1. the reaction CHOH* → CH* + OH* on N/Ti-terminated TiN(100): rev-vdW-DF2 (remark: not checked against measurements) reaction energy with each species adsorbed separately -0.61 eV
2. hydrogenated amorphous silicon carbonitride (a-SiCN:H, 39 at.% H, Si36N22C28H54 cell), reaction Si-N + H2O → Si-OH + H-N of one molecule with one Si-N bond, at one 1.72 Å bond picked as typical, with the attacked Si bonded to 3 N and 1 C, and the leaving N to 1 H and 2 Si at angles of 118° and 128° to the bond: r2SCAN+rVV10 (remark: this method missed its lab check on reaction energies; the glass is a bond-switching model) ΔE_r with respect to the isolated gas molecule and the empty glass host (exothermic if < 0) 0.42 eV
3. amorphous HfO2 with 6.7 OH per 100 Å² of surface, reaction [C4H9S]* + Hf(NMe2)4 → NMe2* + [C4H9S]Hf(NMe2)3 (Hf(NMe2)4 = tetrakis(dimethylamido)hafnium) at a full inhibitor layer of butanethiol (bound by BuSH + OH* → C4H9S* + H2O; 3.3 per nm²), less one molecule per cell,, 1.19 nm² cell: ωB97M-V//r2SCAN+rVV10 (remark: not checked against measurements; one patch of a glass that a learned potential made; other bonds change too) ΔE, separated reactants → separated products 0.49 eV
4. amorphous SiO2 with 4.1 OH per 100 Å² of surface, reaction O-[C4H12NSi]* + MoCp2H2 → O-MoH(C5H5)2* + [C4H12NSi]H (MoCp2H2 = bis(cyclopentadienyl)dihydridomolybdenum) at a full inhibitor layer of bis(dimethylamino)dimethylsilane (bound by SiMe2(NMe2)2 + H* → SiC4H12N* + C2H7N; 2.1 per nm²), 1.45 nm² cell: optB88-vdW//r2SCAN+rVV10 (remark: not checked against measurements; one patch of a glass that a learned potential made; the slab has a lower form) ΔE_rxn (separated reactants → adsorbed products) 0.54 eV, ΔE, separated reactants → separated products 1.25 eV
5. ring-opening reaction of cyclo[CCCHCHCH]* to adsorbed CHCHCHCC over Mo(111): r2SCAN+rVV10//rev-vdW-DF2 (remark: not checked against measurements) reaction energy with each species adsorbed separately -0.32 eV
6. H2O(ad) + O(ad) → 2 OH(ad) on CoSi2(111) (Si termination): rev-vdW-DF2 (remark: not checked against measurements) reaction energy with each species adsorbed separately -0.93 eV
7. the reaction CH3CH2C* → CH3CHC* + H* on Al-terminated Al3Ti(110): rev-vdW-DF2 (remark: not checked against measurements) reaction energy with each species adsorbed separately 0.27 eV
8. carbon-depositing step CH2C* → CH2* + C* on the (111) face of iridium: optB88-vdW//rev-vdW-DF2 (remark: not checked against measurements) reaction energy with each species adsorbed separately 0.71 eV
9. amorphous Al2O3 with 7.2 OH per 100 Å² of surface, reaction FC6H4NH2 → C6H5FN* + H* (by N-H scission), 1.11 nm² cell: optB88-vdW//r2SCAN+rVV10 (remark: not checked against measurements; one patch of a glass that a learned potential made; the slab has a lower form) ΔE_rxn (separated reactants → adsorbed products) -0.64 eV
10. the reaction Al(CH3)3Cl* → Al(CH3)2Cl* + CH3* on Al-terminated γ-TiAl(110): r2SCAN+rVV10//rev-vdW-DF2 (remark: this method puts whole depositions too far uphill; the slab's lower magnetic state isn't used) reaction energy with each species adsorbed separately -0.54 eV
11. elementary step *SiI3OC(CH3)(CHC(CH3)(O)) → *acac + *SiI3 over NiSi2(111) (Si-terminated), acac: acetylacetonate: r2SCAN+rVV10//rev-vdW-DF2 (remark: not checked against measurements; a lower, chelated state may have been missed) reaction energy with each species adsorbed separately -0.28 eV
12. reaction Cu(cyclo[CH2CH2CHCHCH2CHCHCH])(hfac)* → Cu(hfac)* + cyclo[CH2CH2CHCHCH2CHCHCH]* on Cu(111), hfac: hexafluoroacetylacetonate: optB88-vdW//rev-vdW-DF2 (remark: this method puts whole depositions too far uphill) reaction energy with each species adsorbed separately 0.22 eV
13. clean ruthenium (0001) surface, reaction Hf(NMe2)4 → Hf(NMe2)3* + NMe2* (Hf(NMe2)4 = tetrakis(dimethylamido)hafnium) at a full inhibitor layer of butanal (bound by butanal → C4H7O* + ½ H2; 3.8 per nm²), less one molecule per cell,, 1.57 nm² cell: rev-vdW-DF2//r2SCAN+rVV10 (remark: not checked against measurements; the inhibitors move aside, over an unknown barrier) ΔE_rxn (separated reactants → adsorbed products) -1.09 eV
14. reaction AlH2(Cp)* → AlH2* + (Cp)* on Al/Rh-terminated RhAl(110): r2SCAN+rVV10//rev-vdW-DF2 (remark: this method puts whole depositions too far uphill) reaction energy with each species adsorbed separately 0.22 eV
15. W(110) + 8.0 F nm⁻² (terrace), etch step *WF3 + *F → WF4(g) (the W is an adatom, and takes F from the terrace), 1.13 nm² cell: rev-vdW-DF2//r2SCAN+rVV10 (remark: not checked against measurements; a structure isn't fully relaxed) reaction energy to the separated products 4.06 eV, desorption energy of the volatile product 3.93 eV
16. splitting of chemisorbed CH3Br into adsorbed CH3 and a bromine adatom on Si-terminated NbSi2(10-12): optB88-vdW//rev-vdW-DF2 (remark: not checked against measurements) reaction energy with each species adsorbed separately -1.87 eV
17. reaction Pt(cod)* → Pt* + cod* on Si-terminated PtSi(011) (axes b < a < c), cod: 1,5-cyclooctadiene: r2SCAN+rVV10//rev-vdW-DF2 (remark: this method puts whole depositions too far uphill) reaction energy with each species adsorbed separately 0.57 eV
18. SiBrI* → SiBr* + I* on the Si-terminated tetragonal MoSi2(112) surface: RPBE//rev-vdW-DF2 (remark: not checked against measurements; the surface itself rearranges) reaction energy with each species adsorbed separately -0.44 eV
19. uncovered monoclinic ZrO2 (-111), etch step HBr(g) → Br (on 1 Zr) + H (on 1 O) (HBr splitting its H-Br bond, starting over Zr and O), 1.33 nm² cell: rev-vdW-DF2//r2SCAN+rVV10 (remark: not checked against measurements) energy of the product relative to the separated reactants -1.87 eV
20. splitting of chemisorbed RuCl2(CO)2 into adsorbed RuCl(CO)2 and a chlorine adatom on Al-terminated RuAl(100): optB88-vdW//rev-vdW-DF2 (remark: this method puts whole depositions too far uphill) reaction energy with each species adsorbed separately -0.66 eV
21. amorphous Ta2O5 with 4.7 OH per nm², reaction O-H* + Ru(EtCp)2 → O-Ru(EtCp)* + EtCpH (Ru(EtCp)2 = bis(ethylcyclopentadienyl)ruthenium) at a full inhibitor layer of acetylacetone (enol) (bound by Hacac + OH* → C5H7O2* + H2O; 3.1 per nm²), 1.27 nm² cell: HSE06-D3(BJ)//r2SCAN+rVV10 (remark: not checked against measurements; one patch of a glass that a learned potential made; the slab has a lower form) ΔE_rxn (separated reactants → adsorbed products) 1.22 eV, ΔE, separated reactants → separated products 1.61 eV
22. SiH3SiHSiH3* → SiH3SiH* + SiH3* on Si-terminated C54-TiSi2(111): optB88-vdW//rev-vdW-DF2 (remark: not checked against measurements) reaction energy with each species adsorbed separately -0.05 eV
23. *COOH → *CO2 + *H over Rh(111): optB88-vdW//rev-vdW-DF2 (remark: not checked against measurements) reaction energy with each species adsorbed separately 0.09 eV
24. splitting of chemisorbed CH3NH2 into adsorbed CH2NH2 and a hydrogen adatom on Si-terminated TaSi2(10-12): r2SCAN+rVV10//rev-vdW-DF2 (remark: not checked against measurements) reaction energy with each species adsorbed separately -0.42 eV
25. clean Si(001)-2×1 terminated by a monolayer of Sb, reaction N (adatom) + Sb (top layer) → N (top layer) + Sb (adatom) (an adatom's exchange into the top layer), 2.36 nm² cell: RPBE//r2SCAN+rVV10 (remark: not checked against measurements) E_rxn -2.17 eV
26. CH2C* + O* -> CHC* + OH* on Co (0001): rev-vdW-DF2 (remark: not checked against measurements) reaction energy with each species adsorbed separately 0.10 eV
27. elementary step Ta(NH)F* → TaNF* + H* on the N-terminated (10-11) surface of ε-phase TaN: RPBE//rev-vdW-DF2 (remark: this method puts whole depositions too far uphill) reaction energy with each species adsorbed separately -0.59 eV
28. fluorosilicate glass (SiOF) with 7% F (modelled as Si36F8O68), reaction Si-F + NH3 → Si-NH2 + HF of one molecule with one Si-F bond, at one 1.58 Å bond picked as typical, with the attacked Si bonded to F at 1.58, O at 1.61, O at 1.61 and O at 1.61 Å, and the leaving F to 1 Si: PBE0-D3(BJ) on r2SCAN+rVV10 geometries (remark: the same calculation in r2SCAN+rVV10 missed its lab check on reaction energies; the glass is a bond-switching model) net reaction energy (zero at infinitely separated molecule and glass, byproduct evolved as free gas, exothermic negative) 0.66 eV
29. Si(110), with one H on each top Si atom, etch step (*Si)SiCl3 → *SiCl + SiCl2(g) (SiCl2 leaving; once the site has reacted with 2 HCl), 1.25 nm² cell: r2SCAN+rVV10 (remark: this method missed its lab check on desorption; may include the relief of strain in an etched pit) reaction energy to separated products -0.28 eV
30. dissociation of Mo(NH3)(CO)5* into Mo(NH3)(CO)4* and CO* on Mo/N-terminated β-Mo2N(001): rev-vdW-DF2 (remark: this method puts whole depositions too far uphill) reaction energy with each species adsorbed separately -1.13 eV
31. CH3CHNCH3(ads) → CH3CNCH3(ads) + H(ads) on NiAl(110) with mixed Al/Ni termination: optB88-vdW//rev-vdW-DF2 (remark: not checked against measurements) reaction energy with each species adsorbed separately 0.00 eV
32. elementary step SiHCH2CHCH2* → CH2CHCH2* + SiH* on Si-terminated IrSi(011) (b < a < c setting): rev-vdW-DF2 (remark: not checked against measurements) reaction energy with each species adsorbed separately 0.15 eV